Calculated properties

Compound & Space group & System & Functional & Distance between the Ga-Sb neighbours that the load stretches most (at 0% shear strain) [Å] & Distance between the Ga-Sb neighbours that the load stretches most (at 1.4% shear strain) [Å] & Distance between the Ga-Sb neighbours that the load stretches most (at 3.5% shear strain) [Å] & Distance between the Ga-Sb neighbours that the load stretches most (at 7% shear strain) [Å] & Distance between the Ga-Sb neighbours that the load stretches most (at 10.5% shear strain) [Å] & Distance between the Ga-Sb neighbours that the load stretches most (at 14% shear strain) [Å] \\
\hline
GaSb (gallium antimonide) & F-43m, cubic & under (110)[1-10] shear, all other stress components relaxed & r2SCAN & 2.657 & 2.657 & 2.658 & 2.659 & 2.662 & 2.667 \\